Calculated properties

Within rev-vdW-DF2, a copper atom occupying a germanium lattice site (Cu(Ge)) (site 5 of 8) in monoclinic Ge₈S₃Se₄Te (Cm, #8) (substitution level 1/24) is found to have a computed widest DOS gap near the Fermi level EF of 0.208 eV and a computed gap between the highest occupied and lowest unoccupied levels of 0.000 eV.
A selenium atom occupying a tellurium lattice site (Se(Te)) (4-fold site) in monoclinic gold indium telluride AuInTe₂ (P2₁, #4) (substitution level 1/16) was studied in PBEsol, where its cell length a equals 6.673 Å, its cell parameter along the b axis equals 4.411 Å, its c-axis lattice parameter equals 7.703 Å, its avg. dopant–NN distance (4 neighbors) equals 2.787 Å and its relative change in mean atomic volume equals -0.637 %.
tetragonal V-Cr-Mn compound V₄CrMn₃(110) surface (P4/mmm, #123) (thickness t = 6.0 Å) was studied in PBEsol (remark: doubtful), where its specific surface energy equals 3.46 J/m2.
Within SevenNet-0 (machine-learned potential), trigonal lanthanum yttrium oxide La₂YO₃ (P3̄m1, #164) (remark: without LO-TO splitting) is found to have a highest optical phonon frequency at Γ of 394 cm^-1.
A neutral vacant aluminum site (Va(Al)) in tetragonal lanthanum iron aluminum oxide La₂FeAlO₆ (I4/m, #87) (cell size N_atoms = 40) was studied in HSE06 (remark: not the ground state; doubtful: the run may have ended in a false, metastable or unconverged electronic or spin state), where its computed widest DOS gap near the Fermi level EF equals 1.175 eV, its computed gap between the highest occupied and lowest unoccupied levels equals 0.000 eV, its total spin moment per cell equals 9 Bohr magnetons and its maximum atom-resolved spin moment equals 2.332 Bohr magnetons.
Within HSE12s, monoclinic Cu₂HgGeSSe₃ (Cm, #8) is found to have a computed smallest direct gap of 0.811 eV and a hole effective mass (harmonic mean over directions) of 0.248 m0.
Within r2SCAN+rVV10+SOC, a sheet of Sn2Te3 (R-3m) (1 layer) (remark: doubtful) is found to have a cleavage energy Ecl of 0.33 J/m2.
A neutral vacant zinc site (Va(Zn)) (4-fold site) in tetragonal Ba-Cu-Zn-Sn compound Ba₂CuZn₃Sn₄ (P4̄m2, #115) (cell size N_atoms = 30) was studied in r2SCAN, where its DOS within ~0.4 eV of EF equals 0.358 states/eV per atom.
An indium atom occupying a mercury lattice site (In(Hg)) (site 1 of 2) in tetragonal copper mercury gallium sulfide CuHg₂GaS₄ (I4̄, #82) (substitution level 1/8) was studied in r2SCAN, where its substitutional energy equals -0.27 eV.
A thallium atom occupying a gallium lattice site (Tl(Ga)) in chalcopyrite copper gallium selenide (substitution level 1/8) was studied in DD-PBE0, where its computed widest DOS gap near the Fermi level EF equals 0.635 eV and its computed gap between the highest occupied and lowest unoccupied levels equals 0.635 eV. As measured, undoped CuGaSe2 (I-42d) has a band gap of 1.6 eV.
tetragonal Ti-Mo compound Ti₂Mo(001) surface (I4/mmm, #139) (thickness t = 9.4 Å) was studied in HSE06 (remark: doubtful: it includes the strain energy of another functional's geometry), where its specific surface energy equals 1.47 J/m2.
trigonal BaAlSiH (P3m1, #156) was studied in r2SCAN, where its average volume per atom equals 21.2 Å³/atom.